Computed values

According to r²SCAN+U, K3Ni(CO3)(PO4) (Pmmn, No. 59) has an electric field gradient Vzz at P of -0.84 ×10²¹ V/m² and a P quadrupolar asymmetry parameter ηQ of 0.17.
According to r²SCAN+rVV10, La2AlTe (Cmcm) has an electric field gradient Vzz at Al of -1.26 ×10²¹ V/m², an Al quadrupolar asymmetry parameter ηQ of 0.72, an Al quadrupolar coupling magnitude of 4.48 MHz, a highest Al NQR frequency of 1.24 MHz, an electric field gradient Vzz at Te of -2.94 ×10²¹ V/m² and a Te quadrupolar asymmetry parameter ηQ of 0.57.
According to r2SCAN, Zr7Co2Pt2 (Imm2) has an electric field gradient Vzz at Co of 5.89 ×10²¹ V/m², a Co quadrupolar asymmetry parameter ηQ of 0.43, a Co quadrupolar coupling magnitude of 59.8 MHz and a highest Co NQR frequency of 12.6 MHz.
At the r²SCAN+rVV10 level, K2AtCl (R-3m) shows an electric field gradient Vzz at K of 0.156 ×10²¹ V/m², a K quadrupolar asymmetry parameter ηQ of 0.00, a K quadrupolar coupling magnitude of 0.228 MHz, a highest K NQR frequency of 0.114 MHz, an electric field gradient Vzz at At of 16.1 ×10²¹ V/m² and an At quadrupolar asymmetry parameter ηQ of 0.00.
According to r²SCAN+U+rVV10, Fe2PuCl8 (C2/m, No. 12) has an electric field gradient Vzz at Fe of 10.7 ×10²¹ V/m² and a Fe quadrupolar asymmetry parameter ηQ of 0.49.
At the r2SCAN level, LiBaScF6 (P-31c, No. 163) shows an electric field gradient Vzz at Li of -0.049 ×10²¹ V/m², a Li quadrupolar asymmetry parameter ηQ of 0.00, a Li quadrupolar coupling magnitude of 0.047 MHz, a highest Li NQR frequency of 0.024 MHz, an electric field gradient Vzz at Ba of -6.83 ×10²¹ V/m² and a Ba quadrupolar asymmetry parameter ηQ of 0.00.
According to r2SCAN, TiCuZn2 (P4/mmm) has an electric field gradient Vzz at Ti of 1.51 ×10²¹ V/m², a Ti quadrupolar asymmetry parameter ηQ of 0.00, a Ti quadrupolar coupling magnitude of 9.04 MHz, a highest Ti NQR frequency of 1.94 MHz, an electric field gradient Vzz at Cu of 0.59 ×10²¹ V/m² and a Cu quadrupolar asymmetry parameter ηQ of 0.00.
According to r2SCAN, orthorhombic Zr2WO4(PO4)2 has an electric field gradient Vzz at P of 0.40 ×10²¹ V/m² and a P quadrupolar asymmetry parameter ηQ of 0.88.
According to r2SCAN, La3Ni3Ru (C2/m, No. 12) has an electric field gradient Vzz at Ru of -1.17 ×10²¹ V/m², a Ru quadrupolar asymmetry parameter ηQ of 0.43, a Ru quadrupolar coupling magnitude of 13.0 MHz and a highest Ru NQR frequency of 3.77 MHz.
At the r2SCAN level, CrCo2Pt3 (Cmmm, No. 65) shows an electric field gradient Vzz at Cr of 1.15 ×10²¹ V/m², a Cr quadrupolar asymmetry parameter ηQ of 0.69, a Cr quadrupolar coupling magnitude of 4.16 MHz and a highest Cr NQR frequency of 2.24 MHz.
According to r2SCAN, Ca5Ge3H (I4/mcm) has an electric field gradient Vzz at H of 0.07 ×10²¹ V/m², a H quadrupolar asymmetry parameter ηQ of 0.00, a H quadrupolar coupling magnitude of 0.0052 MHz and a highest H NQR frequency of 0.0039 MHz.
At the r2SCAN level, Ca2MgAg3Ga4 (P-4m2, No. 115) shows an electric field gradient Vzz at Ca of 1.61 ×10²¹ V/m², a Ca quadrupolar asymmetry parameter ηQ of 0.26, a Ca quadrupolar coupling magnitude of 1.59 MHz, a highest Ca NQR frequency of 0.337 MHz, an electric field gradient Vzz at Mg of -0.59 ×10²¹ V/m² and a Mg quadrupolar asymmetry parameter ηQ of 0.00.
At the r2SCAN level, La2Rh3In (R-3m) shows an electric field gradient Vzz at La of 6.30 ×10²¹ V/m², a La quadrupolar asymmetry parameter ηQ of 0.00, a La quadrupolar coupling magnitude of 31.4 MHz, a highest La NQR frequency of 6.73 MHz, an electric field gradient Vzz at Rh of 12.4 ×10²¹ V/m² and a Rh quadrupolar asymmetry parameter ηQ of 0.57.
According to r²SCAN+rVV10, FrSb2 (C2/m, No. 12) has an electric field gradient Vzz at Fr of -16.9 ×10²¹ V/m² and a Fr quadrupolar asymmetry parameter ηQ of 0.88.
At the r2SCAN level, YRh3Ge2 (P6_3/mmc, No. 194) shows an electric field gradient Vzz at Y of -3.19 ×10²¹ V/m², an Y quadrupolar asymmetry parameter ηQ of 0.00, an electric field gradient Vzz at Ge of 5.90 ×10²¹ V/m², a Ge quadrupolar asymmetry parameter ηQ of 0.00, a Ge quadrupolar coupling magnitude of 28.0 MHz and a highest Ge NQR frequency of 4.66 MHz.
According to r2SCAN, K2CdCr2O8·2H2O (P-1, No. 2) has an electric field gradient Vzz at Cr of -1.14 ×10²¹ V/m², a Cr quadrupolar asymmetry parameter ηQ of 0.80, a Cr quadrupolar coupling magnitude of 4.15 MHz and a highest Cr NQR frequency of 2.28 MHz.
According to r²SCAN+U, Ca2NiTa2O8 (C2/c) has an electric field gradient Vzz at Ca of 4.51 ×10²¹ V/m², a Ca quadrupolar asymmetry parameter ηQ of 0.75, a Ca quadrupolar coupling magnitude of 4.45 MHz, a highest Ca NQR frequency of 0.896 MHz, an electric field gradient Vzz at Ni of -3.00 ×10²¹ V/m² and a Ni quadrupolar asymmetry parameter ηQ of 0.01.
At the r2SCAN level, Hf2SnC (R-3m, No. 166) shows an electric field gradient Vzz at C of 0.14 ×10²¹ V/m² and a C quadrupolar asymmetry parameter ηQ of 0.00.
According to r²SCAN+U+rVV10, RbMgCrCl6 (P312, No. 149) has an electric field gradient Vzz at Rb of -4.04 ×10²¹ V/m², a Rb quadrupolar asymmetry parameter ηQ of 0.00, a Rb quadrupolar coupling magnitude of 13.1 MHz, a highest Rb NQR frequency of 6.53 MHz, an electric field gradient Vzz at Mg of 0.20 ×10²¹ V/m² and a Mg quadrupolar asymmetry parameter ηQ of 0.00.
According to r2SCAN, Y2NiPt4Ga3 (P-4m2, No. 115) has an electric field gradient Vzz at Y of 3.98 ×10²¹ V/m², an Y quadrupolar asymmetry parameter ηQ of 0.07, an electric field gradient Vzz at Ni of -3.20 ×10²¹ V/m², a Ni quadrupolar asymmetry parameter ηQ of 0.00, a Ni quadrupolar coupling magnitude of 12.5 MHz and a highest Ni NQR frequency of 6.26 MHz.
According to r²SCAN+rVV10, TlAgScCl6 (C2) has an electric field gradient Vzz at Tl of -2.18 ×10²¹ V/m², a Tl quadrupolar asymmetry parameter ηQ of 0.84, an electric field gradient Vzz at Ag of -8.21 ×10²¹ V/m², an Ag quadrupolar asymmetry parameter ηQ of 0.12, an electric field gradient Vzz at Sc of -1.48 ×10²¹ V/m² and a Sc quadrupolar asymmetry parameter ηQ of 0.54.
At the r2SCAN level, La2Zn3Al5 (P-4m2, No. 115) shows an electric field gradient Vzz at La of 5.09 ×10²¹ V/m², a La quadrupolar asymmetry parameter ηQ of 0.22, a La quadrupolar coupling magnitude of 25.4 MHz and a highest La NQR frequency of 5.41 MHz.
At the r2SCAN level, Ni2Pt6Al (C2/m) shows an electric field gradient Vzz at Ni of 2.40 ×10²¹ V/m², a Ni quadrupolar asymmetry parameter ηQ of 0.73, a Ni quadrupolar coupling magnitude of 9.40 MHz, a highest Ni NQR frequency of 5.11 MHz, an electric field gradient Vzz at Al of -1.81 ×10²¹ V/m² and an Al quadrupolar asymmetry parameter ηQ of 0.52.
At the r2SCAN level, Zn11InGa (C2/m, No. 12) shows an electric field gradient Vzz at In of 10.7 ×10²¹ V/m², an In quadrupolar asymmetry parameter ηQ of 0.60, an In quadrupolar coupling magnitude of 200 MHz, a highest In NQR frequency of 32.3 MHz, an electric field gradient Vzz at Ga of 2.90 ×10²¹ V/m² and a Ga quadrupolar asymmetry parameter ηQ of 0.92.
According to r2SCAN, Pr4Si3S12 (R3c, No. 161) has an electric field gradient Vzz at Si of 1.98 ×10²¹ V/m² and a Si quadrupolar asymmetry parameter ηQ of 0.77.
According to r²SCAN+rVV10, Bi3AsTe3S3 (R3m, No. 160) has an electric field gradient Vzz at As of -2.47 ×10²¹ V/m², an As quadrupolar asymmetry parameter ηQ of 0.00, an As quadrupolar coupling magnitude of 18.6 MHz and a highest As NQR frequency of 9.29 MHz.
According to r2SCAN, Ti3C2Sb (P63/mmc) has an electric field gradient Vzz at C of 0.35 ×10²¹ V/m², a C quadrupolar asymmetry parameter ηQ of 0.00, an electric field gradient Vzz at Sb of -26.6 ×10²¹ V/m², a Sb quadrupolar asymmetry parameter ηQ of 0.00, a Sb quadrupolar coupling magnitude of 349 MHz and a highest Sb NQR frequency of 105 MHz.
At the r²SCAN+rVV10 level, LuAgTe2 (P-42_1m, No. 113) shows an electric field gradient Vzz at Te of -9.75 ×10²¹ V/m² and a Te quadrupolar asymmetry parameter ηQ of 0.99.
According to r²SCAN+rVV10, CsAuSe2S (C2/c, No. 15) has an electric field gradient Vzz at Cs of 3.57 ×10²¹ V/m², a Cs quadrupolar asymmetry parameter ηQ of 0.04, a Cs quadrupolar coupling magnitude of 0.296 MHz, a highest Cs NQR frequency of 0.063 MHz, an electric field gradient Vzz at Se of 51.9 ×10²¹ V/m² and a Se quadrupolar asymmetry parameter ηQ of 0.69.
At the r2SCAN level, K2Rh3S4 (Fmmm, No. 69) shows an electric field gradient Vzz at K of -0.89 ×10²¹ V/m², a K quadrupolar asymmetry parameter ηQ of 0.10, a K quadrupolar coupling magnitude of 1.29 MHz, a highest K NQR frequency of 0.647 MHz, an electric field gradient Vzz at S of -4.98 ×10²¹ V/m² and a S quadrupolar asymmetry parameter ηQ of 0.07.
According to r2SCAN, RuPd3As2 (Ibam) has an electric field gradient Vzz at Ru of -2.57 ×10²¹ V/m², a Ru quadrupolar asymmetry parameter ηQ of 0.16, a Ru quadrupolar coupling magnitude of 28.6 MHz, a highest Ru NQR frequency of 8.52 MHz, an electric field gradient Vzz at As of -13.9 ×10²¹ V/m² and an As quadrupolar asymmetry parameter ηQ of 0.70.
According to r2SCAN, CaRhAs2 (P4/nmm, No. 129) has an electric field gradient Vzz at Ca of -1.17 ×10²¹ V/m², a Ca quadrupolar asymmetry parameter ηQ of 0.00, a Ca quadrupolar coupling magnitude of 1.16 MHz, a highest Ca NQR frequency of 0.248 MHz, an electric field gradient Vzz at Rh of 1.38 ×10²¹ V/m² and a Rh quadrupolar asymmetry parameter ηQ of 0.00.